First-principles data

| Formula | Symmetry | Case | Theory | Remark | Result |
|---|---|---|---|---|---|
| GaIn5As3Sb3 | Pmm2 | under biaxial strain of +1.5% in the (100) plane | PET-OMat-S (machine-learned potential) | - | energy relative to the unstrained structure 3.682 meV per atom; average of the two in-plane principal stresses (tension taken as positive) 1.217 GPa |
| C18H14O2Se2 | P-1 | under biaxial strain of +1.5% in the (010) plane | r²SCAN+D3(BJ) | - | energy relative to the unstrained structure 0.271 meV per atom; average of the two in-plane principal stresses (tension taken as positive) 0.262 GPa |
| zinc dichloride (ZnCl2) | - | ultrathin sheet, under an in-plane biaxial strain of -0.75% | PBEsol+U | - | energy relative to the unstrained structure 0.936 meV per atom; mean in-plane stress (σxx + σyy)/2 (negative in compression) -0.499 N/m |
| Mg2HgS2Te | P3m1 | uniaxial strain ε = -0.5% along [0001] | vdW-DF3-opt1 | - | energy relative to the unstrained structure 0.144 meV per atom; longitudinal stress in uniaxial tension (+) or compression (−) -0.273 GPa |
| orthorhombic-I zirconium dioxide | Pbca | +1.6% biaxial (001) strain at constant perpendicular cell length | rigid-ion Morse (force field) | - | energy relative to the unstrained structure 11.22 meV per atom; average of the two in-plane principal stresses (tension taken as positive) 9.549 GPa |
| wurtzite gallium(III) arsenide | P63mc | under biaxial strain of +3% in the (11-20) plane | GFN1-xTB (tight binding) | - | energy relative to the unstrained structure 14.90 meV per atom; average of the two in-plane principal stresses (tension taken as positive) 3.208 GPa |
| Ag2Ba3Sb4 | C2/m | +1.5% [001]/[010] shear strain | DFT (r2SCAN) | - | energy relative to the unstrained structure 0.289 meV per atom; stress in shear 0.192 GPa |
| gallium (Ga) | R-3m | -2.25% biaxial (0001) strain at constant perpendicular cell length | PET-MAD-S 1.6 (machine-learned potential) | - | energy relative to the unstrained structure 8.600 meV per atom; average of the two in-plane principal stresses (tension taken as positive) -3.038 GPa |
| Mg4WTe3O16 | C2 | -1% biaxial strain in the (001) plane | PET-OMAD-S+D3(BJ) (machine-learned potential) | - | energy relative to the unstrained structure 1.800 meV per atom; average of the two in-plane principal stresses (tension taken as positive) -2.675 GPa |
| Sr3LaRuZnO8 | Amm2 | +1.6% biaxial strain in the (100) plane, other dimensions held | MACE-MPA-0+D3(BJ) (machine-learned potential) | - | energy relative to the unstrained structure 5.788 meV per atom; average of the two in-plane principal stresses (tension taken as positive) 3.932 GPa |
| AuSbO2 | R-3m | -1% biaxial strain in the (0001) plane | AM05 | - | energy relative to the unstrained structure 0.967 meV per atom; average of the two in-plane principal stresses (tension taken as positive) -0.894 GPa |
| Ni2TiHfSi2 | R3m | -1.5% biaxial (0001) strain at constant perpendicular cell length | MACE-MPA-0+D3(BJ) (machine-learned potential) | - | energy relative to the unstrained structure 8.563 meV per atom; average of the two in-plane principal stresses (tension taken as positive) -6.462 GPa |
| hexagonal tungsten(VI) oxide | P6/mmm | under biaxial strain of +1% in the (11-20) plane | DFT (r2SCAN) | - | energy relative to the unstrained structure 4.419 meV per atom; average of the two in-plane principal stresses (tension taken as positive) 4.982 GPa |
| VCu2NaS4 | P-42m | uniaxial strain ε = -1.2% along [110] | DFT (PBEsol) | - | energy relative to the unstrained structure 0.586 meV per atom; longitudinal stress in uniaxial tension (+) or compression (−) -0.576 GPa |
| SrGeP2O8 | C2/m | under biaxial strain of +2.4% in the (001) plane | SevenNet-l3i5 (machine-learned potential) | - | energy relative to the unstrained structure 9.193 meV per atom; average of the two in-plane principal stresses (tension taken as positive) 4.702 GPa |
| Hf4ZrTiS2Se10 | P1 | +2% biaxial strain in the (001) plane | r²SCAN+D3(BJ) | - | energy relative to the unstrained structure 4.810 meV per atom; average of the two in-plane principal stresses (tension taken as positive) 1.608 GPa |
| stannite-type CdCu2SiTe4 | - | under biaxial strain of -4.5% in the (100) plane | DFT (PBEsol) | - | energy relative to the unstrained structure 24.45 meV per atom; average of the two in-plane principal stresses (tension taken as positive) -3.230 GPa |
| Mo9Ta2 | C2/m | +2.25% [001]/[010] shear strain | EAM (force field) | - | energy relative to the unstrained structure 2.744 meV per atom; stress in shear 2.448 GPa |
| SnZrPb2O6 | Pm | under biaxial strain of +1.5% in the (001) plane | DFT (PBEsol) | - | energy relative to the unstrained structure 4.192 meV per atom; average of the two in-plane principal stresses (tension taken as positive) 3.379 GPa |
| SnMgP2O8 | C2/m | +1% biaxial (010) strain at constant perpendicular cell length | DFT (PBEsol) | - | energy relative to the unstrained structure 0.742 meV per atom; average of the two in-plane principal stresses (tension taken as positive) 1.577 GPa |
| USiS | P4/nmm | +0.8% biaxial strain in the (001) plane | DFT (r2SCAN) | doubtful | energy relative to the unstrained structure 1.741 meV per atom; average of the two in-plane principal stresses (tension taken as positive) 1.827 GPa |
| NiCo3 | R-3m | +3% biaxial (0001) strain at constant perpendicular cell length | MACE-MPA-0 (machine-learned potential) | - | energy relative to the unstrained structure 26.89 meV per atom; average of the two in-plane principal stresses (tension taken as positive) 11.99 GPa |
| PtSnS4 | P3m1 | -3% biaxial (0001) strain at constant perpendicular cell length | PET-OMAD-S+D3(BJ) (machine-learned potential) | - | energy relative to the unstrained structure 24.09 meV per atom; average of the two in-plane principal stresses (tension taken as positive) -7.214 GPa |
| Fe5Ge | P-3m1 | under biaxial strain of +1% in the (11-20) plane | PET-OMat-S (machine-learned potential) | - | energy relative to the unstrained structure 2.007 meV per atom; average of the two in-plane principal stresses (tension taken as positive) 2.687 GPa |